DFT results

Calculations on Ta9NbSeS3 (space group P4mm, #99) with r2SCAN+rVV10 yield a DOS at EF with SOC of 0.46 per eV per atom. Calculations on UCo4B (space group P6/mmm, #191) with r2SCAN meta-GGA yield a shear modulus G of 81.7 GPa, an E of 213 GPa, a Poisson ratio (ν) of 0.30, a volumetric mass density of 11.2 g/cm³, a bulk modulus B of 179 GPa and an elastic anisotropy index Aᵁ of 0.05. Calculations on Zr6BiSb (space group Pm-3, #200) with r2SCAN meta-GGA yield an ε2^inter(0.5 eV) of 74, an ε2^inter(0.75 eV) of 51, an ε2^inter(1 eV) of 27, an ε2^inter(1.25 eV) of 29, an ε2^inter(1.5 eV) of 21 and an ε2^inter(2 eV) of 21. Calculations on Sr2Mg6Al3 (space group P-62m, #189) with r2SCAN meta-GGA yield an electronic density of states at the Fermi level N(EF) of 0.57 per eV per atom.